| compound | symmetry | functional | remark | result |
|---|---|---|---|---|
| V3O10As | P-4m2, #115 | r²SCAN | signs depend on the cell's orientation | d31 (SHG) -3.42 pm/V |
| Zn2NF | Pna21 | r²SCAN | signs depend on the cell's orientation | d33 (SHG) -1.56 pm/V; d31 (SHG) 1.31 pm/V; d32 (SHG) 0.07 pm/V |
| NbAl3Sr3Si2O14 | P321, #150 | r²SCAN | signs depend on the cell's orientation | d11 (SHG) -0.84 pm/V |
| TaAu3Te4 | P-43m, #215 | r²SCAN | signs depend on the cell's orientation | d14 (SHG) 20.8 pm/V |
| BiAs2S4 | P1 | r²SCAN | signs depend on the cell's orientation | d11 (SHG) -12.5 pm/V; d13 (SHG) 11.9 pm/V; d14 (SHG) 4.81 pm/V; d16 (SHG) 4.26 pm/V |
| TiHfO4 | I4_1md, #109 | r²SCAN | signs depend on the cell's orientation | d33 (SHG) 2.72 pm/V; d31 (SHG) -0.31 pm/V |
| sillenite-type TiBi12O20 | - | r²SCAN | signs depend on the cell's orientation | d14 (SHG) -5.30 pm/V |
| Y3Si6N11 | P4bm | r²SCAN | signs depend on the cell's orientation | d31 (SHG) 3.57 pm/V; d33 (SHG) -1.76 pm/V |
| WCa2SrN4 | Pmn2_1, #31 | r²SCAN | signs depend on the cell's orientation | d33 (SHG) -6.64 pm/V; d31 (SHG) 5.63 pm/V; d32 (SHG) 4.24 pm/V |
| TaCu3Te3S | R3m, #160 | r²SCAN | signs depend on the cell's orientation | d22 (SHG) 32.2 pm/V; d33 (SHG) -9.73 pm/V; d31 (SHG) 4.06 pm/V |
| AlAgGeSe4 | I-4, #82 | r²SCAN | signs depend on the cell's orientation | d14 (SHG) -39.1 pm/V; d31 (SHG) 1.57 pm/V |
| Be2Ge2AsP3 | C2 | r²SCAN | signs depend on the cell's orientation | d16 (SHG) 29.3 pm/V; d14 (SHG) -22.7 pm/V; d23 (SHG) -22.1 pm/V; d22 (SHG) 2.45 pm/V |
| Cu2SiSe2S | Cmc2_1, #36 | r²SCAN | signs depend on the cell's orientation | d31 (SHG) -29.7 pm/V; d32 (SHG) -21.9 pm/V; d33 (SHG) 21.0 pm/V |
| BeZnSe2 | I-42d, #122 | r²SCAN | signs depend on the cell's orientation | d14 (SHG) 11.0 pm/V |
| WCa2O5 | C2, #5 | r²SCAN | signs depend on the cell's orientation | d22 (SHG) 2.19 pm/V; d16 (SHG) -1.48 pm/V; d23 (SHG) -1.46 pm/V; d14 (SHG) 0.25 pm/V |
| CdS | P6_3mc, #186 | r²SCAN | signs depend on the cell's orientation | d33 (SHG) 14.5 pm/V; d31 (SHG) -7.68 pm/V |